DFT results

Formula; Space group; Case; Functional; Strain energy Es [meV atom⁻¹]; Mean in-plane stress (negative in compression) [GPa]
Mg4VN4; P-43m; +2.4% biaxial strain in the (110) plane, other dimensions held; PET-OMat-S (machine-learned potential); 12.89; 6.574